Compound  Space group  Theory  Heat of formation [eV per atom]
Zr5CoSb3  P63/mcm  r2SCAN  -0.73
ScNbCo2Sb2  Pmn21  r2SCAN  -0.62
Hf4FeAl  P4/mcc  r2SCAN  -0.15
Li2ZnH4  Pnma  r2SCAN  -0.28
MnZn15  P-6m2  r2SCAN  -0.02
Y2Pt4Ga3Sn  P-4m2  r2SCAN  -1.00
InNb2F11  Ibam  r2SCAN  -3.12
Ag2CuInSe4  I-42m  r2SCAN  -0.25
VNiZn  I4mm  r2SCAN  -0.15
K2LiAlBi2  Ibam  r²SCAN+rVV10  -0.53
Rb3PbNi2F9  P-3m1  r²SCAN+U  -2.65
Ba2Ca2Bi2O  I4/mmm  r²SCAN+rVV10  -1.81
MnNb3Se8  P-6m2  r²SCAN+rVV10  -0.90
NaRaRhF6  P312  r2SCAN  -2.87
MgHfIrPd  F-43m  r2SCAN  -0.82
TiCu2Zn3  P63/mmc  r2SCAN  -0.12